Computed values

PBEsol predicts that Al<sub>2</sub>PSb [Cm] has a bulk modulus of 66 GPa.

PET-OMat-S (machine-learned potential) gives MgCd<sub>2</sub>ZnCo<sub>2</sub>O<sub>6</sub> [Cm] a bulk modulus of 110 GPa.

MACE-MPA-0+D3(BJ) (machine-learned potential) predicts that Cs3RbAs4O8 [Pm] has a bulk modulus of 19 GPa.

PBE predicts that AlGa<sub>3</sub>As<sub>4</sub> [Pm-3m] has a bulk modulus of 75 GPa.

MACE-MPA-0 (machine-learned potential) predicts that InSc<sub>2</sub>AlO<sub>6</sub> [Cm] has a bulk modulus of 128 GPa.

PBE predicts that TaNbRu<sub>2</sub> [P4/mmm] has a bulk modulus of 234 GPa.

r2SCAN predicts that AgCuNiSn [F-43m] has a bulk modulus of 132 GPa.

MACE-MPA-0 (machine-learned potential) predicts that Ni<sub>2</sub>GaAs [Pmn2<sub>1</sub>] has a bulk modulus of 111 GPa.

SevenNet-0 (machine-learned potential) gives Ta<sub>2</sub>NbC<sub>3</sub> [P-3m1] a bulk modulus of 305 GPa.

PBEsol predicts that AgCu<sub>2</sub>Al<sub>3</sub> [P2/m] has a bulk modulus of 115 GPa.

PET-MAD-S 1.6+D3(BJ) (machine-learned potential) predicts that PbSiC<sub>2</sub> [P3m1] has a bulk modulus of 134 GPa.

PBEsol predicts that Sn3PbSe2S2 [P4/mmm] has a bulk modulus of 59 GPa.

MACE-MPA-0 (machine-learned potential) predicts that zincblende SnC [F-43m] has a bulk modulus of 134 GPa.

PBEsol gives InGaSb2 [P3m1] a bulk modulus of 46 GPa.

PET-OMat-S (machine-learned potential) gives Ni<sub>2</sub>Ag<sub>3</sub> [C2/m] a bulk modulus of 117 GPa.

PET-OMat-S (machine-learned potential) gives Pb6CdHgSe2Te6 [Imm2] a bulk modulus of 23 GPa.